Computed values

compound, space group, system, method, surface energy σ [J/m2]
Ti4SiC2, P63/mmc, (10-11) surface, r²SCAN, 2.16